gaseous P(iPr)3, name: triisopropylphosphine by B2GP-PLYP-D3(BJ)//ωB97X-D3(BJ) => vertical ionization energy 7.82 eV
3C-SiC (F-43m), Mg on Si's site, 3C polytype, charge +1, spin 3/2, about Td symmetry, nucleus: Si with 4 C at 1.88 to 1.89 Å, 3.58 Å from the atom with the most spin, mean of 6 alike by HSE06 (remark: the isotropic part lacks core polarization) => isotropic part of the ²⁹Si hyperfine tensor 0.62 MHz, axial spin-dipolar term b of the ²⁹Si A-tensor (A∥ = a_iso + 2b) -0.11 MHz
volume diffusion of copper in iridium by RPBE (remark: the same calculation in r2SCAN missed its lab check) => Q_d, including any defect formation 3.81 eV
interstitial C near the interface of Al2O3 on 4H-SiC(0001), 5.4 Å into the 4H-SiC from interface 2, the C face, (000-1), of 4H-SiC against Al2O3, bonded to 1 C + 2 Si at charge +2, bonded to 4 Si at charge -2 by HSE06 (remark: one site in one model; its depth differs with its charge; this method missed its lab check; includes rebonding) => E_opt(0 → -1) above E_V of 4H-SiC 3.15 eV, E(q = -1, geometry of q = 0) − E(q = -1, relaxed geometry) 0.54 eV, E_opt(-1 → 0) above E_V of 4H-SiC 1.86 eV, E(q = 0, geometry of q = -1) − E(q = 0, relaxed geometry) 0.75 eV, total mass-weighted displacement, 0/-1 5.3 amu^½ Å
non-crystalline GeO2, reaction Ge-O + HBr → Ge-Br + H-O of one molecule with one Ge-O bond, one bond chosen as representative, 1.76 Å long, coordination 4 O at the attacked Ge and 2 Ge at the leaving O, angle at that O 116° by r2SCAN+rVV10 (remark: not checked against measurements; a learned potential made the glass) => insertion energy of the intact molecule from the gas phase to a site beside the bond in the empty glass -0.06 eV
Ga-Zn-O in the amorphous phase (Ga:Zn at. ratio 1:1), O atom (neighbours Ga at 1.81 Å (which has 4 O), Zn at 1.91 Å (4 O), Zn at 1.96 Å (4 O); 2.28 Å from the defect) at an O vacancy (charge +2; the missing O was bonded to 2 Ga and 1 Zn; nearest metals Ga at 2.0 Å, Ga at 2.1 Å, Zn at 2.1 Å, Ga at 2.2 Å and Ga at 3.2 Å), broadening of 1 eV, energy axis shifted so the ZnO peak matches experiment by LAK with a full core hole on r2SCAN geometries (remark: not checked against measurements; a learned potential made the glass; includes a lasting rearrangement of the glass) => O K-edge absorption cross section at the 1st of 2 peaks 1.08 Mb, O K-edge absorption cross section at the 2nd of 2 peaks 0.44 Mb
fluorine-modified monoclinic HfO2(-111) (formerly bare, O substituted by 2 F, 0.8 per nm²), recoil ejection of HfF from the surface, one trajectory at a recoil energy of 19.28 eV, collective outward-normal kick to HfF including bridging ligands, 5 Hf-O, 1 Hf-F and 1 F-Hf surface bonds, Hf 1.23 Å below the highest atom, 1.31 nm² cell, 0 K, departing species defined as the kicked atoms and any ligands hanging on them, excluding any that split off by r2SCAN molecular dynamics (remark: may be off, as the trajectory didn't conserve energy well) => peak restoring force F_max on the ejecting fragment 7.08 eV/Å, rise of the departing fragment at the maximum attractive force 1.10 Å
TiBr4* dissociation to TiBr3* + Br* over I-precovered (5.9 nm⁻²), Si-terminated C54-TiSi2(111), surface cell area 1.36 nm² by RPBE//rev-vdW-DF2 (remark: the layer has a lower arrangement that the search missed; the layer rearranges into a higher form than its reference, and a lower one may exist; any barrier to entering the layer is left out; only an estimate, as no saddle converged) => energy of the activated complex relative to the reactant in the gas phase 1.04 eV
monoclinic ZrO2, substitutional F on the O site paired with substitutional N on the O site (F_O–N_O), charge +1, spin 1/2, on the O site with 3 Zr at a mean 2.09 Å and the O site with 3 Zr at a mean 2.09 Å, about C1 symmetry, nucleus: Zr with 5 O at 2.04 to 2.23 Å, 1 F at 2.20 Å and 1 N at 2.20 Å, 2.2 Å from the atom with the most spin by DD-PBE0 on HSE06 geometries (remark: this charge is never the stable one) => quadrupolar coupling constant of ⁹¹Zr -37.3 MHz, net spin within the atom's Voronoi cell -0.009 electrons
the gas-phase protolysis VOCl3 + H2O2 → VO(OOH)Cl2 + HCl by ωB97M-V//ωB97X-D3(BJ) => Eckart-barrier tunneling enhancement factor at the highest saddle point at 100 °C 1.6, Eckart-barrier tunneling enhancement factor at the highest saddle point at 200 °C 1.3, Eckart-barrier tunneling enhancement factor at the highest saddle point at 300 °C 1.2, Eckart-barrier tunneling enhancement factor at the highest saddle point at 400 °C 1.2
Si–N bond cleavage in Si(CH3)3-NHSiH3 (a cluster model of SiCN) by H3PO4 together with H3O⁺ in aqueous solution, extra explicit H2O: 3, etchant: 1 mol/L, preassociated, pathway: direct, no adduct by PBE0-D3(BJ)/SMD//B3LYP-D4 (remark: this method missed its lab check; ωB97M-V's Si-N barriers are far below those from measured etch rates) => free energy of activation ΔG_act (25 °C, max. rise from reactants or any prior minimum) 36.8 kJ/mol, common logarithm of the transition-state theory (TST) rate per bond per second with 1 molar pre-associated etchant at 25 °C 6.3
XeF2 adsorbate on θ-TaN(0001) with 100% NH occupancy of the next N layer sites, coverage 1.12 per nm², reacted: split into Xe (unbound) and 2 × HF (with H from the surface, unbound), 2 Xe-F bonds opened by rev-vdW-DF2 (remark: an idealized termination) => shortest F-H bond length between adsorbate and surface 0.99 Å
TiCo (Pm-3m, cubic) by r2SCAN (remark: run without spin, though r2SCAN and PBEsol would make the crystal ferromagnetic) => average Bader charge of Co -1.30 e, average Bader charge of Ti 1.30 e
otherwise clean Si(001)-2×1, reaction SiH2Cl* → SiHCl* + H* (decomposition of an adsorbed fragment; the group's H moves to a surface Si atom that is three or more bonds from its site, and its Si atom bonds to a surface Si atom that is two bonds from its site) at the two atoms of one dimer (Si-SiH2Cl and Ge-Cl), 2.36 nm² cell by r2SCAN+rVV10 (remark: not checked against measurements; a bare dimer is flat rather than buckled in some state; the reference surface relaxed to a lower form) => energy change of the reaction -0.60 eV
ZrHfO4 (Pc, monoclinic), substitutional Al on the Zr site paired with substitutional Ti on the Hf site (Al_Zr–Ti_Hf), polar orthorhombic phase, Hf and Zr in alternate (001) planes, charge -2, spin 1/2, about C1 symmetry, nucleus: O with 1 Al at 1.91 Å, 1 Hf at 2.06 Å and 1 Zr at 2.18 Å, 2.79 Å from the atom with the most spin by HSE06 => ¹⁷O A-tensor eigenvalue of smallest magnitude -2.15 MHz, ¹⁷O principal hyperfine coupling constant (middle by magnitude) -2.20 MHz, oxygen-17 hyperfine interaction tensor eigenvalue farthest from zero -4.70 MHz, core contribution to the ¹⁷O Fermi contact term 0.28 MHz
W (Pm-3n, cubic), interstitial Br atom (Br_i), Br absorbed from Br2 gas into its preferred site, coordinated to 5 W by RPBE on rescaled r2SCAN geometries (remark: not checked against measurements) => E_sol (no ZPE) 9.07 eV, heat of solution with the ZPE correction calculated in r2SCAN 9.12 eV
anatase TiO2 (I41/amd, tetragonal), substitutional Sc on the Ti site (Sc_Ti) by r2SCAN with HSE06 band edges (remark: less sure for a partly filled d or f shell; the host's gap is unsure; this method missed its lab check) => charge-state transition level (+1/-1) referenced to the VBM 0.73 eV, charge-state transition level (+1/-1) under the CBM 2.90 eV
tetragonal rutile SnO2, substitutional Ca on the Sn site (Ca_Sn), charge -1, spin 1/2, about Cs symmetry, nucleus: Sn with 6 O at 2.06 to 2.08 Å, 3.58 Å from the atom with the most spin by HSE06 => net spin within the atom's Voronoi cell 0.000 electrons
V_O in a-In-Ga-Zn-O (In:Ga:Zn = 3:2:1), 174-atom cell, configuration 8 by HISS + transition-state theory with r2SCAN prefactors (remark: a learned potential made the glass; not checked against measurements) => lg(D / cm² s⁻¹) at 100 °C for q = +2 -23.4, lg(D / cm² s⁻¹) at 200 °C for q = +2 -18.6, lg(D / cm² s⁻¹) at 300 °C for q = +2 -15.6
gas-phase dissociative ionization e⁻ + V(NtBu)H3 → VH3⁺ (rearranged) + NtBu + 2 e⁻ by PBE0-D3(BJ)//ωB97X-D3(BJ) (remark: not checked against measurements) => 0 K thermochemical threshold energy 10.80 eV
cubic InP (F-43m, cubic), substitutional Ta on the In site (Ta_In), overall spin moment 1 μB when the defect charge is +1, 2 μB when it is 0 by r2SCAN + one-dimensional multiphonon theory with HSE06 coupling (remark: other routes probably dominate; depends on where the coupling is taken; such values missed their lab check badly, and real capture can be far faster) => electron capture cross section by direct multiphonon emission at 300 K for the defect in charge state +1 1.7e-19 cm²
InN (space group P63mc) with 2.78% C occupancy of the In sites (8.9×10²⁰ C atoms per cm³), neutral dopant array, unrelaxed cell (undoped r2SCAN lattice), site symmetry m, SOC off by r2SCAN (remark: not checked against measurements) => Fermi velocity relative to that of the undoped band, corrected for supercell zone folding 0.87, unfolded-band spectral weight at k_F 77 %, fraction of the band's weight on carbon at the Fermi surface 2.3 %, site-projected band weight at the Fermi surface (replaced atom, before doping) 1.1 %
the reaction hfac* + H2O2* → Hhfac* + OOH* on Cu(111), Hhfac: hexafluoroacetylacetone (enol), hfac: hexafluoroacetylacetonate by harmonic transition-state theory on optB88-vdW//rev-vdW-DF2 (remark: the same calculation in rev-vdW-DF2 missed its lab check on barriers; a lower minimum lies just before the saddle) => log10 of the forward rate constant in site⁻¹ s⁻¹ at 200 °C and unit coverages 11.5, log10 of the forward rate constant in site⁻¹ s⁻¹ at 300 °C and unit coverages 11.3, log10 of the forward rate constant in site⁻¹ s⁻¹ at 400 °C and unit coverages 11.2
β-Si3N4(0001) with 6.0 NH2 and 6.0 NH per nm², reaction N-SiH(NMe2)2* + NH2 → N-SiH(NH2)(NMe2)* + NMe2 (ligand's substitution by a radical; following N-H* + SiH(NMe2)3 → N-SiH(NMe2)2* + HNMe2; the grafted Si is bonded to one NH of the surface), 1.50 nm² cell by rev-vdW-DF2//r2SCAN+rVV10 (remark: not checked against measurements; a barrierless path may exist; an electron probably moves on adsorption; the surface has already gained unpaired spins) => activation barrier relative to the adsorbed state 0.46 eV
single F-for-O substitution in an amorphous oxide with cation composition In:Ga:Zn = 5:1:3 by r2SCAN (remark: a learned potential made the glass; not checked against measurements; a lower hop is often missed; one hop doesn't show how mobile it is) => site-to-site σ of the lowest single-hop barrier, F moving in charge state +1 0.59 eV
CH3OH* → CH3* + OH* on Mo(110) precovered with 10.7 O atoms/nm², surface cell area 1.12 nm² by RPBE//rev-vdW-DF2 (remark: not checked against measurements; the layer has a lower arrangement that the search missed) => reaction energy with each species adsorbed separately -1.00 eV
splitting of surface-bound Si3H8 into surface-bound SiH3SiHSiH3 and H on the Ni/Si-terminated (111) face of NiSi already carrying 1.7 CH2CHCH2 adsorbates per square nanometer, surface cell area 1.16 nm² by rev-vdW-DF2 (remark: this method missed its lab check on clean surfaces' barriers; getting through the layer probably has a higher barrier) => energy barrier for the surface reaction from the adsorbed initial state 0.10 eV, E_TS − E(separately adsorbed products) 1.40 eV, energy of the activated complex relative to the reactant in the gas phase -0.53 eV
reaction SiH3N(CH3)2* → N(CH3)2* + SiH3* on Co/Si-terminated CoSi(100) precovered with 2.6 acac per nm², 1.56 nm² cell, acac: acetylacetonate by harmonic transition-state theory on optB88-vdW//rev-vdW-DF2 (remark: the same calculation in rev-vdW-DF2 missed its lab check on clean surfaces' barriers; it may split as it lands; only an estimate, as no saddle converged; may be too fast, as any rise to the separated fragments isn't counted) => log10 of the forward rate coefficient in s⁻¹ at 200 °C -5.2, log10 of the forward rate coefficient in s⁻¹ at 300 °C -2.6, log10 of the forward rate coefficient in s⁻¹ at 400 °C -0.7
bixbyite In2O3 (Ia-3, cubic), substitutional Zn on the In site (Zn_In), C2 In site, neutral charge state, 1 unpaired electron, 1e20 cm⁻³ defects by r2SCAN + T-matrix and Boltzmann transport (remark: this method missed its lab check; leaves out scattering by the defect's spin or reorientation; the change in the bonds probably reaches beyond the atoms calculated; sensitive to a small gap between the defect's levels) => mean phonon-defect scattering rate at 0.5 THz (force-constant perturbation only) 0.031 ns⁻¹, mean phonon-defect scattering rate at 1 THz (force-constant perturbation only) 0.45 ns⁻¹, mean phonon-defect scattering rate at 1.5 THz (force-constant perturbation only) 2.2 ns⁻¹, mean phonon-defect scattering rate at 2 THz (force-constant perturbation only) 7.7 ns⁻¹, mean phonon-defect scattering rate at 3 THz (force-constant perturbation only) 50 ns⁻¹, mean phonon-defect scattering rate at 4 THz (force-constant perturbation only) 51 ns⁻¹
bare AlN(10-10), etch step NF3(g) → 3 F (each on 1 Al) + N (on 1 Al and 1 N), with the surface's Al-N formed, and Al-N, Al-N and Al-N parted (NF3 breaking its N-F bond), 0.93 nm² cell by r2SCAN+rVV10 (remark: crowded by its periodic images) => change in zero-point energy upon adsorption, before reaction 0.04 eV, zero-point vibrational energy (ZPVE) contribution to the reaction energy from isolated reactants to product -0.02 eV
oxygen interstitial near the heterointerface of an amorphous HfO2 film on amorphous InGaZn4O7, position 1.6 Å into a-HfO2 from interface 2, 1 O nearest neighbours at charge +2, 1 Hf + 1 In + 2 Zn nearest neighbours at charge -2 by HSE06 (remark: one site in one model; the defect moves or rebonds away from this site; its depth differs with its charge; this method missed its lab check) => spacing of the (q/q−1) and (q+1/q) charge transition levels, U_eff = ε(q/q−1) − ε(q+1/q), at q = 0 -0.05 eV, spacing of the (q/q−1) and (q+1/q) charge transition levels, U_eff = ε(q/q−1) − ε(q+1/q), at q = -1 0.08 eV
homogeneous gas reaction in which Ru(CO)3 oxidatively adds GeH4 to afford RuH(GeH3)(CO)3 by transition-state theory with Eckart tunneling on PBE0-D3(BJ)//ωB97X-D3(BJ) (remark: the same calculation in ωB97M-V missed its lab check on rates; in ωB97M-V at 300 °C it's limited by collisions, so only an upper bound; overstated, as the saddle lies below the reactants; may be far slower at low pressure) => log₁₀ of the second-order rate constant (cm³ molecule⁻¹ s⁻¹) in the infinite-pressure limit at 100 °C -9.5, log₁₀ of the second-order rate constant (cm³ molecule⁻¹ s⁻¹) in the infinite-pressure limit at 200 °C -9.5, log₁₀ of the second-order rate constant (cm³ molecule⁻¹ s⁻¹) in the infinite-pressure limit at 300 °C -9.4, log₁₀ of the second-order rate constant (cm³ molecule⁻¹ s⁻¹) in the infinite-pressure limit at 400 °C -9.4